formula  symmetry  system  method  remark  result
first transition state in the aqueous cleavage of the Si-O bond of Si(OH)F2-OSiH3 (a cluster model of SiO2) by NH2OH (by its O)  -  3 further explicit waters, etchant at 1 mol/L, associative path; at this point: Si-O forms  ωB97M-V/SMD//B3LYP-D4  -  Wiberg bond order between the central Si and the leaving O 0.72; central Si atomic charge (IAO) 1.99 e; IAO charge on the leaving O -1.02 e; Wiberg index for the partially formed Si-O bond 0.22
carbon  Fd3̄m  substitutional Co, ground-state configuration in each charge state  DD-r2SCAN  -  relaxation volume in charge state +1 with the Fermi level at the valence band maximum 7.2 Å³; V_rel (q = +1, EF = CBM) 8.1 Å³; sensitivity of the defect formation energy to biaxial tensile strain in the (001) plane, charge state +1, electron chemical potential at the VBM -376 meV/%; linear coefficient of E_f(ε) for uniaxial stress in the [110] direction, ε > 0 in tension, charge state +1, εF at the VBM -186 meV/%
cobalt monosilicide  P2₁3  Nb substituting for Si  PBEsol  not checked against measurements  defect formation energy relative to the lowest-energy Nb site at the Co-rich limit where a native defect becomes spontaneous 0.00 eV; defect formation energy relative to the lowest-energy Nb site at the Si-rich limit where a native defect becomes spontaneous 0.66 eV; E_f − E_f,min for Nb sites at mid-range chemical potentials 0.00 eV
(100)-oriented Si₀.₅Ge₀.₅ (2×1 reconstruction, starting termination of one H per dimer atom, subsequent HF uptake of 1.6 nm⁻²)  -  recoil ejection of GeH2 from the surface, kick along the outward normal to the group GeH2 as a whole, which has 1 Ge-Ge and 1 Ge-Si bonds to the surface and whose Ge lies 1.34 Å below the highest atom, 1.22 nm² cell at 0 K  r2SCAN molecular dynamics  not checked against measurements  threshold recoil energy 5.35 eV; threshold recoil energy as a multiple of the removal energy without relaxation 1.24
β-silicon nitride  -  vacancy–Al complex (V_N–Al_Si), charge +1, spin 1/2, on the N site with 3 Si at a mean 1.73 Å, about Cs symmetry, nucleus: N with 3 Si at 1.69 to 1.76 Å, 1.69 Å from the atom with the most spin, mean of 2 alike, the higher in isotropic coupling's size of 2 such  HSE06  this charge is never the stable one  ¹⁴N principal hyperfine coupling constant (smallest in magnitude) 4.42 MHz; ¹⁴N A-tensor eigenvalue of intermediate magnitude 4.51 MHz; largest-magnitude principal component of the nitrogen-14 hyperfine interaction 9.52 MHz; core spin-polarisation contribution to the ¹⁴N Fermi contact term -1.43 MHz
bare TiN(100)  -  H2O adsorbed on a full inhibitor layer of acetic acid (bound by AcOH → C2H3O2* + ½ H2; 5.6 per nm²), 1.78 nm² cell  r2SCAN+rVV10  this method missed its lab check on layers' densities and losses  molecular adsorption energy (negative if bound) -0.74 eV
AuAl2  Fm-3m  N trapped at a vacancy of Au  r2SCAN  not checked against measurements  log10 of the vacancy-to-host-atom ratio at which half of the nitrogen is trapped at 100 °C -33.7; log10 of the vacancy-to-host-atom ratio at which half of the nitrogen is trapped at 400 °C -18.7; log10 of the vacancy-to-host-atom ratio at which half of the nitrogen is trapped at 800 °C -11.7
free-standing (112) slab of tetragonal (P42/nmc) Hf₀.₅Zr₀.₅O₂ with 8 cation layers  -  +1.5% equibiaxial strain, adsorbate-free, plane-by-plane Hf/Zr alternation, hkl relative to a 3.6 × 3.6 × 5.2 Å cell  r2SCAN+rVV10  not checked against measurements; it may have no barrier to the lower form; only metastable  average bond length of 2-fold coordinated surface O 1.98 Å; average Bader charge of surface O_2c -1.25 e; average bond length of 3-fold coordinated surface O 2.14 Å; average Bader charge of surface O_3c -1.33 e